DFT results

| formula | symmetry | system | functional | theoretical direct band gap [eV] |
|---|---|---|---|---|
| InGaAl₂Sb₄ | P-4m2, #115 | - | r2SCAN | 0.857 |
| HfTiO4 | P-421m | -1.2% biaxial strain in the (001) plane | PBEsol | 2.491 |
| lead(II) sulfide (PbS) | - | nanosheet | PBE | 1.641 |
| BiSbSe3 | - | sheet | rev-vdW-DF2 | 1.111 |
| InAl₅N₆ | Cm, #8 | - | HSE06@PBE | 3.603 |
| In5P4As | I-4 | at 4 GPa | HSE06@PBE | 1.250 |
| Pb₂CaI₆ | P3m1, #156 | biaxial ε∥ = +0.75%, (0001) plane | PBE+D3(BJ) | 2.314 |
| TiSi₃O₈ | R3m, #160 | - | HSE06 | 6.119 |
| HfSiC₂ | R3m, #160 | under +2.25% shear between [11-20] and [1-100] | LDA | 1.121 |
| La₂ScAlO₆ | R-3, #148 | - | BLYP | 4.406 |
| Cs₂ScTlCl₆ | Fm-3m, #225 | biaxial ε∥ = +0.8%, (001) plane | HSE06 | 4.613 |
| hafnium nitride bromide (HfNBr) | - | nanosheet | MS2 | 2.288 |
| paraelectric SnPS₃ | - | biaxial ε∥ = +0.75%, (001) plane | PBE0@PBE | 3.318 |
| Sc₂LuAlO₆ | R3, #146 | - | r2SCAN | 5.009 |
| BeCdSi₂P₄ | I-4, #82 | at 4 gigapascals | HSE06@PBE | 2.008 |
| Ca₂HfZrO₆ | P4/mmm, #123 | with the lattice vectors of Sr₂HfZrO₆ | mBJ | 4.862 |